DFT results

Task: estimate the r²SCAN result for the (110) surface plane of RhZrAs (space group F$\bar{4}$3m) (10.7 Å film).
Answer: mean NN distance 2.560 Å, film thickness t from the outermost nuclear positions 8.671 Å and shortest interatomic distance 2.499 Å

Q: What does GGA-PBEsol give for the (100) surface of LaNiGe3 (space group I4mm) (8.7 Å film)?
A: The work function is 3.8 eV.

Task: estimate the HSE result for the (010) surface plane of Au$_5$Sc (space group C2/m) (4.1 Å film).
Answer: density of electronic states g(E) within roughly 0.2 eV on either side of the Fermi level 0.404 states/eV per atom

Task: estimate the GGA-PBEsol result for Co$_5$Ir (space group Cm).
Answer: length of lattice vector a 9.164 Å, b-axis length 2.543 Å and lattice constant c 5.927 Å

Task: estimate the HSE result for a Ca-on-Ag substitution in L1₂-ordered AgPt$_3$ (1 in 8).
Answer: substitution energy E$_{sub}$ -2.3 eV

Q: What does LAK give for a neutral Zr-on-Hf antisite (next to 5 Hf, 4 Pd and 4 Zr) in ordered Hf$_{1.5}$Zr$_{0.5}$Pd (space group P4mm) (24-atom cell, from the pure elements) (remark: doubtful: it includes the strain energy of another functional's geometry)?
A: The formation energy E$_f$ is 0.1 eV.

Task: estimate the GAM result for the (10$\bar{1}$1) surface plane of PdPt$_2$Si$_4$ (space group R$\bar{3}$m) (9.9 Å film).
Answer: work function 4.8 eV

Q: What does r²SCAN give for Nb substituting for Ir in IrN2 (space group P21/c) (4.17% Nb)?
A: The calculated widest DOS gap near the Fermi level E$_F$ is 0.374 eV and the calculated ε(lowest unoccupied) − ε(highest occupied) is 0.374 eV.

Q: What does PET-OMat-S (machine-learned potential) give for AgCo$_5$Ti$_4$ (space group P4/mmm)?
A: The V/N is 13 Å³ per atom.

Q: What does r²SCAN give for the neutral H interstitial in Ga$_4$RhIr$_2$ (space group I4/mmm) (28-atom cell)?
A: The largest displacement of a host atom is 0.142 Å.

Q: What does AM05 give for a neutral Co-on-Se antisite in CoPSe (space group P213) (48-atom cell)?
A: The net spin magnetic moment per cell is 1 μ_B and the largest atomic spin magnetic moment is 1.174 μ_B.

Task: estimate the r2SCAN+D3(BJ) result for the (110) surface plane of Bi$_2$Ge$_2$O$_7$ (space group C2/m) (17.0 Å film).
Answer: IP 6.4 eV

Task: estimate the r²SCAN result for a P-on-O substitution in a sheet of TlOsOCl$_4$ (1 in 4).
Answer: work function 6.6 eV

Q: What does LDA give for the (100) surface plane of Zr$_2$N$_2$O (space group I4/mmm) (6.0 Å film) (remark: doubtful: it includes the strain energy of another functional's geometry)?
A: The surface energy is 1.3 J/m^2.

Task: estimate the GGA-PBEsol result for the (100) surface of Ag3Cu (space group P4/nmm) (8.5 Å film) (remark: doubtful).
Answer: density of electronic states g(E) within roughly 0.2 eV on either side of the Fermi level 0.376 states/eV per atom

Q: What does GAM give for a neutral Nb-on-W antisite (next to 2 Nb and 6 W) in Mo$_2$W$_5$Nb (space group C2/m) (24-atom cell)?
A: The density of electronic states g(E) within roughly 0.4 eV on either side of the Fermi level is 0.413 states/eV per atom.

Q: What does HSE give for a Mg-on-Cd substitution (site 2 of 2) in ordered Cd$_{0.6}$Hg$_{0.4}$Se (space group Cm) (1 in 9) (remark: doubtful: it includes the strain energy of another functional's geometry)?
A: The substitution energy E$_{sub}$ is -1.2 eV.

Q: What does PET-MAD-S 1.6+D3(BJ) (machine-learned potential) give for Ga$_5$N$_2$P$_2$As (space group Imm2)?
A: The V/N is 16 Å³ per atom.

Task: estimate the HSE result for the (100) surface plane of Be$_2$CaN$_2$ (space group I4/mcm) (11.1 Å film).
Answer: calculated VBM–CBM gap 3.2 eV

Task: estimate the r²SCAN result for a Mg-on-Al substitution in AlZr$_3$C$_2$ MAX phase (1 in 6).
Answer: substitution energy E$_{sub}$ 1.0 eV

Task: estimate the SevenNet-l3i5 (machine-learned potential) result for Tl$_2$SrBaI$_6$ (space group R3).
Answer: formation energy from the elements -1.4 eV atom⁻¹

Q: What does GGA-PBEsol give for a (110) film of WIr3Co2 (about 8 Å thick (on the ordered crystal's own axes), with Cu for the outermost Co)?
A: The mean NN distance is 2.535 Å, the thickness d from the bottommost to the topmost atom is 6.537 Å and the shortest interatomic distance between a substituted site and the remainder of the film is 2.480 Å.

Task: estimate the GGA-PBEsol result for Al$_2$AgCuS$_2$Te$_2$ (space group P1).
Answer: calculated VBM–CBM gap 1.2 eV

Q: What does rVV10 give for ScGeSe$_3$ (space group Cmc2$_1$)?
A: The density of electronic states g(E) within roughly 0.2 eV on either side of the Fermi level is 0.337 states/eV per atom.

Task: estimate the r²SCAN result for AlHg$_2$Cu$_5$ (space group Fmmm).
Answer: V/N 14 Å³ per atom

Q: What does HISS give for the (010) surface plane of NbCuO$_3$ (space group P$\bar{1}$) (13.5 Å film)?
A: The electron affinity (EA) is 3.7 eV.

Q: What does SCAN+rVV10 give for a neutral Pt-on-Ni antisite in Al$_4$Ni$_2$PtCo (space group I4/mmm) (32-atom cell, from the pure elements) (remark: doubtful: it includes the strain energy of another functional's geometry)?
A: The formation energy E$_f$ is -1.1 eV.

Q: What does SevenNet-0 (machine-learned potential) give for a Cu-on-Mg substitution in InNi$_2$Mg (space group P4/mmm) (1 in 8)?
A: The substitution energy E$_{sub}$ is 0.6 eV.

Task: estimate the HSEsol result for a sheet of TiSn3S2Se6.
Answer: calculated widest DOS gap near the Fermi level E$_F$ 0.739 eV and calculated ε(lowest unoccupied) − ε(highest occupied) 0.739 eV

Q: What does HSE give for a Zn-on-Al substitution (site 1 of 2) in Al$_4$Ga$_3$P$_7$ (space group Imm2) (1 in 8)?
A: The calculated widest DOS gap near the Fermi level E$_F$ is 2.076 eV and the calculated ε(lowest unoccupied) − ε(highest occupied) is 0.000 eV.

Experiment gives undoped Cu2ZnSiS4 (orthorhombic, wurtzite-derived, Pmn21) a band gap of 3.04 eV.
Task: estimate the HSE12s result for an Ag-on-Cu substitution in orthorhombic CZSiS (1 in 8).
Answer: calculated widest DOS gap near the Fermi level E$_F$ 2.866 eV and calculated ε(lowest unoccupied) − ε(highest occupied) 2.866 eV

Q: What does HISS give for the (110) surface of Zr2RuZn (space group P4/mmm) (6.9 Å film)?
A: The work function is 4.2 eV.